entrance-channel complex of the gas-phase CuCl + Si2Cl6 → Cu(SiCl3) + SiCl4 silylation, multiplicity = 1; ωB97X-D3(BJ); Cu-Cl distance (bond that the reaction breaks) 2.10 Å; Cu-Cl Mayer bond order (bond that the reaction breaks) 0.96; Si-Si distance (bond that the reaction breaks) 2.31 Å; Si-Si Mayer bond order (bond that the reaction breaks) 0.89; Cu-Si distance (bond that the reaction forms) 3.05 Å; Cu-Si Mayer bond order (bond that the reaction forms) 0.06